SiClOC(CH₃)(CHC(CH₃)(O))* → SiOC(CH₃)(CHC(CH₃)(O))* + Cl* on the Ru/Si-terminated (110) surface of CsCl-type RuSi by harmonic transition-state theory on r²SCAN+rVV10//rev-vdW-DF2 (remark: the same calculation in rev-vdW-DF2 missed its lab check on barriers) -> log₁₀ of the forward rate constant k_f (s⁻¹) at 200 °C 4.0, log₁₀ of the forward rate constant k_f (s⁻¹) at 300 °C 5.8, log₁₀ of the forward rate constant k_f (s⁻¹) at 400 °C 7.1, log10 of the reverse reaction rate per site in s⁻¹ at unit coverages and 300 °C 10.6
amorphous InGaZnO_x (In/Ga/Zn molar ratio 4/1/1), In atom (neighbours O at 2.00, 2.06, 2.14, 2.16 and 2.40 Å; nearest metal In at 3.04 Å; 2.34 Å from the defect) at an O vacancy (charge +2; the missing O was bonded to 1 In, 1 Ga and 2 Zn; nearest metals In at 2.3 Å, Zn at 2.4 Å, Zn at 2.5 Å, Ga at 3.1 Å and Zn at 3.2 Å) by r2SCAN (remark: not checked against measurements; a learned potential made the glass; includes a lasting rearrangement of the glass; without the cell's charged background, about 0.2 eV higher per unit of positive charge; with the core hole its sign may differ) -> initial-state indium 1s core-electron binding energy minus its mean value in the film without defects 0.25 eV, initial-state In 1s core-level binding energy shift relative to the same atom in the defect-free structure 0.65 eV
aluminum nitride, Arᵢ by DD-RSH-CAM -> shortest Ar–Al bond length, q = +2 2.28 angstrom, shortest Ar–N bond length, q = +1 2.03 angstrom, shortest Ar–Al bond length, q = 0 2.06 angstrom
O-site N dopant in amorphous InGaZnO (In/Ga/Zn = 1/2/1), on O site, pre-defect bond distances to Ga/In/In = 1.86/2.06/2.16 Å, E_C − E_F = 0, w.r.t. ½N₂ and ½O₂ by HISS (remark: a learned potential made the glass; not checked against measurements, and a related check on crystals missed; one site in one model; may include the glass's own relaxation) -> formation energy in charge state +1 6.50 eV, formation energy in charge state -1 3.79 eV
gas-phase dissociative electron attachment e⁻ + Mo(CO)5(CNMe) → Mo(CO)5 + CNMe⁻ (as loosely held pieces), CNMe: methyl isocyanide by PBE0-D3(BJ)//ωB97X-D3(BJ) (remark: not checked against measurements) -> E_th (thermochemical, 0 K) 2.25 eV
the aqueous equilibrium [WO3F(OH)]²⁻ + HF ⇌ [WO2F2(OH)2]²⁻ by PBE0-D3(BJ)/SMD//B3LYP-D4 with 12 explicit outer waters (remark: not checked against measurements, and ωB97M-V/SMD's mean absolute error on binding constants is 1.8 log units; a structure keeps a stray imaginary mode) -> base-10 logarithm of the equilibrium constant at 25 °C 3.6
SiHF₂ on tetragonal MoSi₂(112) with Si termination by rev-vdW-DF2 (remark: this method missed its lab check; some starts fell apart, so it may be short-lived) -> formation energy (gas-phase references: HF, SiH₄, H₂) -3.22 eV
a-InGaZnO₄, surface OH number density = 6.9 per nm², etch step HF(g) → F (on 1 Ga) + H (on 1 O) (HF splitting its H-F bond, starting over Ga and O), surface area of 1.16 nm² per cell by transition-state theory on rev-vdW-DF2//r²SCAN+rVV10 (remark: not checked against measurements; one patch of a glass that a learned potential made; the surface is metastable, as it has a lower form) -> log10 k (k in s⁻¹) at 25 °C, starting from the adsorbed state 7.8, log10 k (k in s⁻¹) at 250 °C, starting from the adsorbed state 9.9, log10 k (k in s⁻¹) at 600 °C, starting from the adsorbed state 11.0